The reaction C2H5O* → C2H4O + H* at a full inhibitor layer of ethanol (bound by EtOH + OH* → C2H5O* + H2O; 3.4 per nm²) on amorphous MoO3 with 4.1 OH per nm² (a model of molybdenum's native oxide) (1.46 nm² cell) was studied in rev-vdW-DF2//r2SCAN+rVV10 (remark: r2SCAN+rVV10 missed its lab check on layers' densities and losses; from a constrained structure, not a true saddle; one patch of a glass that a learned potential made), where its activation barrier equals 1.07 eV.

Ti at the Σ11 (332)[1-10] symmetric tilt grain boundary in bcc Mo (1.07 solute atoms per nm²) was studied in PBEsol (remark: the same calculation in r2SCAN missed its lab check; the solute's site lies off the boundary plane), where its min. E_seg, E(most stable segregation site) − E(most stable site in bulk Mo) equals 0.13 eV.

Within ωB97M-V/SMD//B3LYP-D4, the aqueous oxidation of the Si-Si bond of SiH2(OH)-SiH2CH3 (a cluster model of carbon-doped silicon) by HO2⁻ (3 further explicit waters, etchant at 1 mol/L, multistep oxidation) (remark: this method missed its lab check) is found to have a Gibbs free energy of the reactant complex relative to the separated reactants at 25 °C of -7.7 kJ/mol, a G(TS1) − G(separated reactants) for Si–O formation at 25 °C of 21.4 kJ/mol, a ΔG(INT) vs. separated reactants (adduct, 25 °C) of 1.8 kJ/mol, a ΔG‡ of TS2 for Si–O formation with Si–Si cleavage, O–O cleavage and H transfer at 25 °C, measured from the separated reactants of 28.0 kJ/mol and a free energy of the product complex with respect to the isolated reactants at 25 °C of -560.2 kJ/mol.

Within r2SCAN ΔSCF on r2SCAN+rVV10 geometries, an F atom (in F5W; bonded to W; one of 5 alike) of reacted WF6 (split into F5W (on O) and F (on Si)) on amorphous SiO2 with a surface OH density of 4.1 nm⁻² (adsorption density 0.69 nm⁻²) (remark: not checked against measurements; one small patch, and a learned potential made the glass; the surface is metastable, as it has a lower form; other products may be lower; less sure, as electrons probably drifted into a level that the hole pulls down) is found to have a F 1s core-electron binding energy shift (ΔCEBE) relative to F bound to W in an isolated WF6 molecule of -1.26 eV and a screening term in ΔE_B(F 1s) relative to W-bound F in WF6(g) of -0.85 eV.

Within r2SCAN+rVV10, Hf0.5Zr0.5O2 (Pca2₁) doped with Ge at 6.25% of the cation sublattice (ε_xx = ε_yy = +3% referred to the polar phase's (001) plane, this phase's own lowest-energy orientation, one SQS realization, Hf15Zr15Ge2O64) (remark: the best-oriented polar phase is strongly distorted) is found to have a mean Bader charge on Ge atoms of 2.54 e, a mean Bader charge on Hf atoms of 2.73 e, a mean Bader charge on Zr atoms of 2.70 e and a mean Bader charge on O atoms of -1.35 e.

Within harmonic transition-state theory on r2SCAN+rVV10//rev-vdW-DF2, the reaction Ti(N(CH3)2)2Cl* + AlH(CH3)2Cl* → Ti(N(CH3)2)2(CH3)Cl* + AlH(CH3)Cl* on Al-terminated γ-TiAl(110) (remark: the same calculation in rev-vdW-DF2 missed its lab check on barriers; a bond is so stretched that an adsorbate may be little more than its pieces; a lower path, on which other bonds change too, may exist; the barrier may be far too high, as the path may not begin at the reactant's lowest pose; the slab's lower magnetic state isn't used) is found to have a 200 °C forward rate constant per site at unit coverages, log10(k/s⁻¹) of -6.2, a 300 °C forward rate constant per site at unit coverages, log10(k/s⁻¹) of -3.0 and a 400 °C forward rate constant per site at unit coverages, log10(k/s⁻¹) of -0.7.

Within RPBE on r2SCAN geometries, ruthenium diffusion by exchange with a vacancy in tetragonal Ta4N3 (No. 139) (atomically ordered alloy, impurity substituting for tantalum and paired with a vacant tantalum site) (remark: not checked against measurements; activation energies built on it missed their lab check) is found to have an in-plane migration barrier, (001) plane of 3.70 eV, an upper bound on the migration barrier for three-dimensional diffusion of 3.95 eV and a highest transition-state energy among the impurity hops, referenced to the ground-state impurity–vacancy complex of 1.58 eV.

Within ωB97X-D3(BJ), gaseous NHMe (name: methylaminyl radical) is found to have a Hirshfeld charge of the CH3 group of 0.08 e, a Hirshfeld charge of the NH group of -0.08 e, an integrated spin density on the CH3 fragment (Hirshfeld partitioning) of 0.14 and an integrated spin density on the NH fragment (Hirshfeld partitioning) of 0.85.

Within r2SCAN on HSE06 geometries, a pair made of a missing nitrogen atom and magnesium substituting for silicon (v_{N}–Mg_{Si}) in β-Si3N4 (charge -2, spin 1/2, on the N site with 3 Si at a mean 1.73 Å, about Cs symmetry, nucleus: N with 3 Si at 1.72 to 1.78 Å, 1.78 Å from the atom with the most spin) (remark: in a test radical the isotropic part was over 25% off the all-electron value) is found to have a ¹⁴N Fermi contact hyperfine constant of 7.25 MHz and a ¹⁴N dipolar HFCC A_dip (A∥ = A_iso + 2A_dip) of 0.55 MHz.

Within r2SCAN+rVV10, RuCpEt(CO)2 adsorbed on Si(100)-(2×1), with one Cl on each dimer atom (undissociated, 0.85 molecules/nm²) is found to have a net QTAIM charge of the adsorbate of 0.00 e and a vacuum energy level shift on adsorption of 0.07 eV.

Within HSE06, wurtzite AlN with Mg on 16.7% of the cation sites and Ti on 16.7% of the cation sites (stress-free, one quasi-random Al32Mg8Ti8N48 cell) (remark: the same calculation in r2SCAN+rVV10 missed its lab check) is found to have a squared thickness-mode coupling factor k_t² of 11.5 %.

Within rev-vdW-DF2//r2SCAN+rVV10, the reaction Al (adatom) + Ga (top layer) → Al (top layer) + Ga (adatom) (incorporation of an adatom) on clean GaAs (110) (periodic surface cell, 1.35 nm²) (remark: not checked against measurements; includes a rearrangement of the surface) is found to have an incorporation energy (negative if favorable) of -0.59 eV.

Within PBEsol on HSE06 geometries, a Si dangling bond (backed by three Si) (charge -1; 0.3 Å into the Si from the Si/SiO2 interface at the channel's upper face; nearest its centre are Si at 0.0 Å, Si at 2.4 Å and Si at 2.4 Å) in a stack of Al-doped HfO2/SiO2 on Si(001) (remark: atoms' shifts narrowly missed their lab check; one small model of the interface) is found to have an initial-state shift in the 1s binding energy of one oxygen atom caused by the defect centered 4.1 Å away of -0.31 eV and an initial-state shift in the 2p binding energy of one silicon atom caused by the defect centered 4.1 Å away of -0.28 eV.

gaseous AlMe(SiH3)⁺ (singlet, cation of: methyl(silyl)aluminium) was studied in ωB97X-D3(BJ), where its aluminum–carbon distance equals 1.906 Å, its aluminum–silicon distance equals 2.441 Å and its carbon–aluminum–silicon angle equals 180 °.

gaseous HfCp2Cl2 was studied in PBE0-D3(BJ), where its dipole moment μ equals 4.44 D, its E_HOMO equals -6.93 eV, its calculated frontier orbital energy gap equals 5.45 eV, its zero-point energy (ZPE) equals 452.5 kJ/mol, its standard molar entropy at 298 K equals 475 J/(mol K) and its harmonic vibrational frequency of the most intense IR band equals 834 1/cm.

Within LAK on r2SCAN geometries, an In atom (with a share of the trapped electrons; neighbours O at 2.16, 2.21 and 2.26 Å; nearest metal Zn at 2.74 Å; 2.02 Å from the defect) at an O vacancy (charge 0; the missing O was bonded to 3 In and 1 Zn; nearest metals Zn at 1.8 Å, In at 2.0 Å, In at 2.5 Å, In at 2.7 Å and Zn at 2.8 Å) in amorphous ternary oxide containing indium and zinc in a mole ratio of 1 to 1 (remark: such values missed their lab check, which had only other elements; a learned potential made the glass) is found to have a C_Q(¹¹⁵In) of -337 MHz and a quadrupolar asymmetry of 0.22.

Within r²SCAN, H interstitial at the coincidence-site-lattice interface between RuAl(110) and N-terminated TiN(111) (energetically preferred site, 1.64 nm² of interface per solute atom, 13:21 surface cells matched at 11.3°, mismatch strain of 1.7% and -1.2% taken up by TiN) (remark: an idealized interface, with no sites tried inside the TiN) is found to have a solute-to-nearest-Ru distance for the H solute of 1.68 Å, a solute-to-nearest-Al distance for the H solute of 1.82 Å, a solute-to-nearest-N distance for the H solute of 2.15 Å, a Bader charge of the H solute of -0.36 e and a Voronoi volume of the H solute of 7.9 Å³.

Gd–Ge co-doped polar o-phase Hf0.5Zr0.5O2 (Pca2_1) with Gd on 12.5% and Ge on 6.25% of cation sites, compensated by vacancies on 3.12% of O sites (fully relaxed Hf13Zr13Gd4Ge2O62 supercell, one special quasi-random structure) was studied in r2SCAN+rVV10, where its mean Bader charge on Gd atoms equals 2.21 e, its mean Bader charge on Hf atoms equals 2.72 e, its mean Bader charge on Zr atoms equals 2.68 e, its mean Bader charge on Ge atoms equals 2.48 e and its mean Bader charge on O atoms equals -1.36 e.

Within ωB97X-D3(BJ), the reactant complex of the gas-phase insertion MoH2Cp2 + SiCl2 → MoH(SiHCl2)Cp2 (singlet) is found to have a Mo–H separation for the bond that undergoes scission in the reaction of 1.71 Å, a Mo-H MBO (bond broken on reaction) of 0.60, a Mo–Si distance (bond formed in the reaction) of 3.06 Å, a Mayer bond index of the Mo-Si bond that the reaction creates of 0.40, a Si–H distance (bond formed in the reaction) of 1.83 Å and a Mayer bond index of the Si-H bond that the reaction creates of 0.28.

Within DD-PBE0, an O vacancy holding one H in amorphous In-Zn oxide (In:Zn = 1:3) (remark: a learned potential made the glass; not checked against measurements; only 10 of 21 sites gave a value; in r2SCAN it would probably ionise first at some sites) is found to have a σ(E_a,min) over sites for a single metal-to-metal H hop, q = +1 of 0.57 eV.

Within scalar-relativistic Hartree-Fock, an isolated neutral Ar–Rh atom pair (pair energy minus the sum of the isolated-atom energies, lowest state found) (remark: not checked against measurements) is found to have an interatomic potential energy U(r) at r = 0.6 Å of 845.0 eV, an interatomic potential energy U(r) at r = 0.7 Å of 512.5 eV, an interatomic potential energy U(r) at r = 0.8 Å of 306.6 eV, an interatomic potential energy U(r) at r = 0.9 Å of 185.5 eV, an interatomic potential energy U(r) at r = 1 Å of 116.5 eV and an interatomic potential energy U(r) at r = 1.1 Å of 76.02 eV.

Within r²SCAN, a self-supporting film (orientation (110), thickness 0.62 nm) of cubic CoSi (No. 198) (12 atomic planes, top and bottom surfaces Si-terminated, each truncated 0.58 Å outside the adjacent Co/Si plane, at 300 K with current in the [001] direction, site-projected within atomic spheres) (remark: magnetic here, unlike the bulk, perhaps spuriously; functionals differ widely on its moments) is found to have a fraction of the ballistic conductance carried by layer 7 from the top (Si) of 1.0 %, a fraction of the ballistic conductance carried by layer 8 from the top (Co/Si) of 8.8 %, a fraction of the ballistic conductance carried by layer 9 from the top (Co) of 11.9 %, a fraction of the ballistic conductance carried by layer 10 from the top (Co) of 7.0 %, a fraction of the ballistic conductance carried by layer 11 from the top (Co/Si) of 19.3 % and a fraction of the ballistic conductance carried by layer 12 from the top (Si) of 4.1 %.

Rh vacancy pair in cubic Rh (No. 225) was studied in RPBE (remark: the same calculation in r2SCAN missed its lab check on diffusion in compounds, but not in pure metals), where its E_m equals 0.87 eV, its total diffusion activation energy (formation + migration) equals 4.20 eV and its migration barrier E_m (reference: lowest metastable intermediate on the minimum-energy path) equals 0.80 eV.

Within PBEsol on r2SCAN geometries, an extra Cu atom in amorphous Sc2O3 (charge +1, Fermi level at mid-gap, mean over cells' lowest sites) (remark: not checked against measurements; a learned potential made the glass) is found to have a solution energy relative to bulk Cu of 0.81 eV and an E_sol (ref. free Cu atom) of -3.26 eV.